| crystal | space group | functional | bulk elastic modulus [GPa] |
|---|---|---|---|
| Al1 Ce2 Ni4 Si3 | P$\bar{4}$m2, #115 | r²SCAN | 126 |
| O9 Pb3 Ti2 Zr1 | Pmm2, #25 | r²SCAN+U | 92 |
| TaNbO4 | C2/m | r²SCAN | 188 |
| La2 Rh3 Sn5 | Ibam, #72 | r²SCAN+rVV10 | 108 |
| Bi1 Ni2 Te1 | P$\bar{6}$m2, #187 | r²SCAN+rVV10 | 111 |
| Bi1 Hg2 La1 | P4/mmm, #123 | r²SCAN+rVV10 | 54 |
| Co1 Zr4 | I4/mmm, #139 | r²SCAN | 101 |
| As1 Fe4 Ni15 | C2/m, #12 | r²SCAN | 207 |
| Cd1 In1 Zr2 | P4/mmm, #123 | r²SCAN | 99 |
| C4 Ta1 Zr4 | I4/m, #87 | r²SCAN | 203 |
| Sc5 Tl4 | P6$_3$/mcm, #193 | r²SCAN+rVV10 | 74 |
| Ag5Al | P-62m | r²SCAN | 108 |
| HgCd2S3 | Cc | r²SCAN | 60 |
| ordered ZrSn$_{0.125}$Si$_{0.875}$O$_4$ | I$\bar{4}$, #82 | r²SCAN | 239 |
| Cu2 Ge1 S4 Sr1 | P3$_2$21, #154 | r²SCAN+rVV10 | 68 |
| P1 Sb2 Se2 | C2/m, #12 | r²SCAN+D4 | 30 |
| Mg11Mn2O13 | Immm | r²SCAN+U | 165 |
| Mg2 Rh1 Sr1 | Cmcm, #63 | r²SCAN | 41 |
| Al3 Au2 Cu1 Er3 | P$\bar{6}$2m, #189 | r²SCAN | 102 |
| Hg2 Sc7 Te2 | Imm2, #44 | r²SCAN+rVV10 | 74 |
| O48 Sc7 Ta1 W12 | P1, #1 | r²SCAN | 38 |
| 6H-Ba$_3$ZnRu$_2$O$_9$ | - | r²SCAN | 121 |
| ScNi2Ge | Fm-3m | r²SCAN | 153 |
| As2 Ni4 Sr1 | R$\bar{3}$m, #166 | GGA-PBEsol | 113 |